DFT results

1. cobalt antimonate in P-31m: r2SCAN+U shifted to the HSE06 gap refractive index in the long-wavelength limit 1.97, ε∞ 3.88, refractive index at 589 nm 2.01, long-wavelength birefringence 0.079, birefringence value (Δn) at λ = 589 nm 0.077, Abbe value 31
2. SnRbBr2Cl in I4/mcm: r2SCAN shifted to the HSE06 gap with spin–orbit coupling refractive index in the long-wavelength limit 2.25, ε∞ 5.05, refractive index at 589 nm 2.51, long-wavelength birefringence 0.085, birefringence value (Δn) at λ = 589 nm 0.168, photon energy hν at the 1 per micron onset of direct absorption 1.23 eV
3. K3Mg2PaO6 (potassium magnesium protactinium oxide) in C2/m: r2SCAN shifted to the HSE06 gap refractive index in the long-wavelength limit 1.77, ε∞ 3.12, refractive index at 589 nm 1.79, long-wavelength birefringence 0.040, birefringence value (Δn) at λ = 589 nm 0.043, Abbe value 50
4. KCs2IF8 in I-4m2: r2SCAN shifted to the HSE06 gap refractive index in the long-wavelength limit 1.62, ε∞ 2.63, refractive index at 589 nm 1.65, long-wavelength birefringence 0.001, birefringence value (Δn) at λ = 589 nm 0.001, Abbe value 29
5. PSF3 in P21/c: r2SCAN+rVV10 shifted to the HSE06 gap refractive index in the long-wavelength limit 1.58, ε∞ 2.49, refractive index at 589 nm 1.60, long-wavelength birefringence 0.188, birefringence value (Δn) at λ = 589 nm 0.204, Abbe value 43
6. LiBa4CuO10C2 in I-42m: r2SCAN shifted to the HSE06 gap refractive index in the long-wavelength limit 1.88, ε∞ 3.53, refractive index at 589 nm 1.93, long-wavelength birefringence 0.099, birefringence value (Δn) at λ = 589 nm 0.143, Abbe value 20
7. RbMgVBr6 (rubidium magnesium vanadium bromide) in C2: r2SCAN+U+rVV10 shifted to the HSE06 gap refractive index in the long-wavelength limit 1.79, ε∞ 3.22, refractive index at 589 nm 1.85, long-wavelength birefringence 0.030, birefringence value (Δn) at λ = 589 nm 0.048, photon energy hν at the 1 per micron onset of direct absorption 2.73 eV
8. Tl2Cu2AuBr6 (thallium copper gold bromide) in P-1: r2SCAN+rVV10 shifted to the HSE06 gap refractive index in the long-wavelength limit 2.98, ε∞ 8.87, refractive index at 589 nm 2.14, long-wavelength birefringence 1.341, birefringence value (Δn) at λ = 589 nm 0.677, photon energy hν at the 1 per micron onset of direct absorption 0.92 eV
9. Cu4BrCl5 in Pmmn: r2SCAN shifted to the HSE06 gap refractive index in the long-wavelength limit 4.43, ε∞ 19.6, refractive index at 589 nm 1.13, long-wavelength birefringence 0.479, birefringence value (Δn) at λ = 589 nm 0.402, photon energy hν at the 1 per micron onset of direct absorption 0.39 eV
10. MgAl2Se4 (magnesium aluminum selenide) in P-42m: r2SCAN+rVV10 shifted to the HSE06 gap refractive index in the long-wavelength limit 2.27, ε∞ 5.15, refractive index at 589 nm 2.37, long-wavelength birefringence 0.014, birefringence value (Δn) at λ = 589 nm 0.021, Abbe value 18
11. Fr2ScInF6 in Fm-3m: r2SCAN shifted to the HSE06 gap refractive index in the long-wavelength limit 1.69, ε∞ 2.87, refractive index at 589 nm 1.73, Abbe value 30, photon energy hν at the 1 per micron onset of direct absorption 5.29 eV, calculated onset–gap separation (E_onset − E_gap) 0.26 eV
12. PbZnIn2O6 in R3: r2SCAN shifted to the HSE06 gap refractive index in the long-wavelength limit 2.17, ε∞ 4.71, refractive index at 589 nm 2.32, long-wavelength birefringence 0.049, birefringence value (Δn) at λ = 589 nm 0.038, photon energy hν at the 1 per micron onset of direct absorption 2.42 eV
13. C17H17N3 in P-1: r2SCAN+rVV10 shifted to the HSE06 gap refractive index in the long-wavelength limit 1.79, ε∞ 3.19, refractive index at 589 nm 1.83, long-wavelength birefringence 0.247, birefringence value (Δn) at λ = 589 nm 0.279, Abbe value 22
14. Sr4B2O8 in P-1: r2SCAN shifted to the HSE06 gap refractive index in the long-wavelength limit 1.66, ε∞ 2.77, refractive index at 589 nm 1.68, long-wavelength birefringence 0.084, birefringence value (Δn) at λ = 589 nm 0.087, Abbe value 58
15. Li2FeF4 in P21/c: r2SCAN+U shifted to the HSE06 gap refractive index in the long-wavelength limit 1.45, ε∞ 2.11, refractive index at 589 nm 1.46, long-wavelength birefringence 0.006, birefringence value (Δn) at λ = 589 nm 0.007, Abbe value 75
16. Ac2SiBr2 in P-3m1: r2SCAN+rVV10 shifted to the HSE06 gap refractive index in the long-wavelength limit 3.08, ε∞ 9.52, refractive index at 589 nm 2.52, long-wavelength birefringence 0.642, birefringence value (Δn) at λ = 589 nm 0.851, photon energy hν at the 1 per micron onset of direct absorption 0.88 eV
17. C2H8Cl2MnN4O2 in Iba2: r2SCAN+rVV10 shifted to the HSE06 gap refractive index in the long-wavelength limit 1.63, ε∞ 2.65, refractive index at 589 nm 1.64, long-wavelength birefringence 0.071, birefringence value (Δn) at λ = 589 nm 0.073, Abbe value 59
18. lithium tantalate in P-1: r2SCAN shifted to the HSE06 gap refractive index in the long-wavelength limit 1.91, ε∞ 3.63, refractive index at 589 nm 1.94, long-wavelength birefringence 0.122, birefringence value (Δn) at λ = 589 nm 0.132, Abbe value 39 [experiment: LiTaO3 (R3c): refractive index 2.175 (single crystal, at 589 nm), electronic permittivity 4.5 (single crystal, in the basal plane, 300 K, infrared reflectivity fit), size of the birefringence 0.006 (single crystal, at 589 nm)]
19. Ba4Bi2S in I4/mmm: r2SCAN shifted to the HSE06 gap with spin–orbit coupling refractive index in the long-wavelength limit 3.25, ε∞ 10.5, refractive index at 589 nm 3.32, long-wavelength birefringence 0.264, birefringence value (Δn) at λ = 589 nm 0.262, photon energy hν at the 1 per micron onset of direct absorption 0.71 eV
20. BaMg2BiSb in P3m1: r2SCAN+rVV10 shifted to the HSE06 gap refractive index in the long-wavelength limit 3.15, ε∞ 9.89, refractive index at 589 nm 4.27, long-wavelength birefringence 0.041, birefringence value (Δn) at λ = 589 nm 0.387, photon energy hν at the 1 per micron onset of direct absorption 1.68 eV
21. Mo3P4O16 in P2_1/c: r2SCAN+U shifted to the HSE06 gap refractive index in the long-wavelength limit 1.91, ε∞ 3.64, refractive index at 589 nm 2.03, long-wavelength birefringence 0.115, birefringence value (Δn) at λ = 589 nm 0.235, photon energy hν at the 1 per micron onset of direct absorption 1.82 eV
22. Mn4Nb2O9 (manganese niobium oxide) in P-3c1: r2SCAN+U shifted to the HSE06 gap refractive index in the long-wavelength limit 2.17, ε∞ 4.73, refractive index at 589 nm 2.26, long-wavelength birefringence 0.096, birefringence value (Δn) at λ = 589 nm 0.108, Abbe value 18
23. Zn3Ga2(SeO3)6 in P21/c: r2SCAN shifted to the HSE06 gap refractive index in the long-wavelength limit 1.87, ε∞ 3.49, refractive index at 589 nm 1.90, long-wavelength birefringence 0.084, birefringence value (Δn) at λ = 589 nm 0.091, Abbe value 38
24. intermetallic KBaHgBi in F-43m: r2SCAN shifted to the HSE06 gap with spin–orbit coupling refractive index in the long-wavelength limit 4.57, ε∞ 20.9, refractive index at 589 nm 2.33, photon energy hν at the 1 per micron onset of direct absorption 0.71 eV, calculated onset–gap separation (E_onset − E_gap) 0.00 eV, photon energy hν at the 10 per micron onset of direct absorption 0.89 eV
25. LiIn5O8 (lithium indium oxide) in F-43m: r2SCAN shifted to the HSE06 gap refractive index in the long-wavelength limit 1.95, ε∞ 3.80, refractive index at 589 nm 2.01, photon energy hν at the 1 per micron onset of direct absorption 2.71 eV, calculated onset–gap separation (E_onset − E_gap) 0.24 eV, photon energy hν at the 10 per micron onset of direct absorption 3.93 eV
26. C21H17ClFN3O2 in P1: r2SCAN+rVV10 shifted to the HSE06 gap refractive index in the long-wavelength limit 1.77, ε∞ 3.14, refractive index at 589 nm 1.82, long-wavelength birefringence 0.279, birefringence value (Δn) at λ = 589 nm 0.324, Abbe value 21
27. Ba3CoRu2O9 (barium cobalt ruthenium oxide) in P-3m1: r2SCAN+U shifted to the HSE06 gap refractive index in the long-wavelength limit 2.65, ε∞ 7.02, refractive index at 589 nm 3.14, long-wavelength birefringence 0.012, birefringence value (Δn) at λ = 589 nm 0.059, photon energy hν at the 1 per micron onset of direct absorption 2.28 eV
28. CaNb2N4 (calcium niobium nitride) in Cmcm: r2SCAN shifted to the HSE06 gap refractive index in the long-wavelength limit 3.30, ε∞ 10.9, refractive index at 589 nm 4.00, long-wavelength birefringence 0.489, birefringence value (Δn) at λ = 589 nm 1.285, photon energy hν at the 1 per micron onset of direct absorption 1.64 eV
29. GeHF5 in Cc: r2SCAN+rVV10 shifted to the HSE06 gap refractive index in the long-wavelength limit 1.37, ε∞ 1.87, refractive index at 589 nm 1.37, long-wavelength birefringence 0.022, birefringence value (Δn) at λ = 589 nm 0.022, Abbe value 94
30. Bi2ZrS5 (bismuth zirconium sulfide) in Cmcm: r2SCAN shifted to the HSE06 gap with spin–orbit coupling refractive index in the long-wavelength limit 3.23, ε∞ 10.4, refractive index at 589 nm 4.16, long-wavelength birefringence 0.343, birefringence value (Δn) at λ = 589 nm 0.951, photon energy hν at the 1 per micron onset of direct absorption 1.72 eV
31. MnZrS4 (manganese zirconium sulfide) in P2/m: r2SCAN+rVV10 shifted to the HSE06 gap refractive index in the long-wavelength limit 3.43, ε∞ 11.8, refractive index at 589 nm 3.85, long-wavelength birefringence 0.704, birefringence value (Δn) at λ = 589 nm 0.867, photon energy hν at the 1 per micron onset of direct absorption 1.20 eV
32. NaLi2TlF6 in R3: r2SCAN shifted to the HSE06 gap refractive index in the long-wavelength limit 1.51, ε∞ 2.29, refractive index at 589 nm 1.53, long-wavelength birefringence 0.022, birefringence value (Δn) at λ = 589 nm 0.024, Abbe value 45